Mg3Cr2N6 (P1) | r2SCAN | volume 13.0 Å³/atom
Cs2BiGaF6 (C2/m) | r2SCAN | volume 22.5 Å³/atom
ScPt4Al (I4/mmm) | r2SCAN | formation energy -1.09 eV/atom
BaAl2Ge2 (P-3m1) | r2SCAN | formation energy -0.48 eV/atom
Mn2VO3(PO4) (Cm) | r2SCAN+U fit to orders | magnon bandwidth by the fit to orders 12 meV | Curie-Weiss temperature by the fit to orders 70 K | spin-wave stiffness by the fit to orders 20 meV Å²
Ba3Cr2O8 (R-3m) | PBE | calculated band gap 0.00 eV
RbMnPdF6 (I-4m2) | r2SCAN | largest atomic moment 3.16 μB | magnetisation 0.00 T | size of the spin polarisation at Fermi level 0.0 % | lead of parallel spins over the best other order -122 meV per magnetic atom
Pt6Be2Al7 (R-3) | the learned potential PET-MAD, at its own relaxed structure and not DFT's | volume in a learned potential, at its own relaxed structure 15.27 Å³ per atom | formation energy in a learned potential, at its own relaxed structures -0.959 eV per atom | energy above rivals in a learned potential, at its own relaxed structures 36 meV per atom
Ti5Sn2S12 (C2/m) | r2SCAN+rVV10 | volume 21.6 Å³/atom
TaWFeB2 (Cmmm) | r2SCAN | formation energy -0.56 eV/atom
K3CoO4 (I-42m) | r2SCAN+U | largest atomic moment 2.35 μB | magnetisation 0.00 T | lead of parallel spins over the best other order -2 meV per magnetic atom
LiBiBr6 (R-3) | HSE06 | calculated least direct gap 0.66 eV